Computed values

According to r2SCAN, substitutional B on the Al site next to substitutional Hf on the Al site (B_Al–Hf_Al) in w-aluminium nitride has a lowest energy found relative to the nearest pair (charge +1, 4.37 Å apart) of 0.14 eV.

At the r2SCAN level, substitutional Be on the Si site next to substitutional P on the Si site (Be_Si–P_Si) in 4H-carborundum shows a lowest energy found relative to the nearest pair (charge -1, 4.36 Å apart) of 0.29 eV.

According to r2SCAN, a zinc divacancy (V_Zn–V_Zn) in indium gallium zinc oxide [P2/m] (modeled as an ordered alloy) (remark: v_Zn–v_Zn(-4) may not be converged; v_Zn–v_Zn can rearrange into a lower defect) has a lowest energy found relative to the nearest pair (charge -4, 4.61 Å apart) of -0.10 eV and a lowest energy found relative to the nearest pair (charge -4, 4.68 Å apart) of 0.02 eV.

At the r2SCAN level, substitutional F on the O site next to substitutional F on the O site (F_O–F_O) in θ-aluminum(III) oxide shows a lowest energy found relative to the nearest pair (charge +2, 3.69 Å apart) of -0.01 eV.

At the r2SCAN level, substitutional Al on the Ga site next to substitutional Zn on the Ga site (Al_Ga–Zn_Ga) in wurtzite gallium mononitride [P63mc] shows a lowest energy found relative to the nearest pair (charge -1, 4.5 Å apart) of 0.02 eV.

At the r2SCAN level, substitutional In on the Ga site next to a Ga monovacancy (In_Ga–V_Ga) in ZB gallium monoarsenide (remark: In_Ga–v_Ga can rearrange into a lower defect) shows a lowest energy found relative to the nearest pair (charge -3, 5.67 Å apart) of 0.04 eV.

At the r2SCAN level, substitutional Al on the Hf site next to substitutional N on the O site (Al_Hf–N_O) in m-hafnium(IV) oxide shows a lowest energy found relative to the nearest pair (charge -2, 3.84 Å apart) of -0.21 eV, a lowest energy found relative to the nearest pair (charge -2, 4.02 Å apart) of -0.08 eV, a lowest energy found relative to the nearest pair (charge -2, 4.24 Å apart) of -0.24 eV, a lowest energy found relative to the nearest pair (charge -2, 4.36 Å apart) of -0.22 eV, a lowest energy found relative to the nearest pair (charge -2, 4.45 Å apart) of -0.09 eV and a lowest energy found relative to the nearest pair (charge -2, 4.49 Å apart) of -0.21 eV.

At the r2SCAN level, a B substitutional next to a B substitutional (B_Ge–B_Ge) in diamond-cubic germanium shows a lowest energy found relative to the nearest pair (charge -2, 4.01 Å apart) of -0.34 eV, a lowest energy found relative to the nearest pair (charge -2, 4.71 Å apart) of -0.50 eV and a lowest energy found relative to the nearest pair (charge -2, 5.68 Å apart) of -0.51 eV.

According to r2SCAN, substitutional Nb on the W site next to substitutional O on the S site (Nb_W–O_S) in 2H-tungsten(IV) sulfide has a lowest energy found relative to the nearest pair (charge -1, 3.96 Å apart) of 0.17 eV, a lowest energy found relative to the nearest pair (charge -1, 4.6 Å apart) of 0.21 eV and a lowest energy found relative to the nearest pair (charge -1, 5.06 Å apart) of 0.15 eV.

At the r2SCAN level, Bi on Si's site next to Bi on Si's site in diamond cubic Si [Fd-3m] shows a lowest energy found relative to the nearest pair (charge +2, 3.85 Å apart) of -0.07 eV, a lowest energy found relative to the nearest pair (charge +2, 4.52 Å apart) of -0.17 eV and a lowest energy found relative to the nearest pair (charge +2, 5.45 Å apart) of -0.18 eV.

At the r2SCAN level, substitutional F on the O site next to substitutional N on the O site (F_O–N_O) in bixbyite diindium trioxide [Ia-3] shows a lowest energy found relative to the nearest pair (charge 0, 4.33 Å apart) of 0.30 eV.

At the r2SCAN level, substitutional Ge on the Ga site next to substitutional S on the O site (Ge_Ga–S_O) in monoclinic gallium sesquioxide shows a lowest energy found relative to the nearest pair (charge +1, 3.3 Å apart) of -0.12 eV, a lowest energy found relative to the nearest pair (charge +1, 3.55 Å apart) of -0.08 eV, a lowest energy found relative to the nearest pair (charge +1, 4.29 Å apart) of -0.18 eV and a lowest energy found relative to the nearest pair (charge +1, 4.49 Å apart) of -0.11 eV.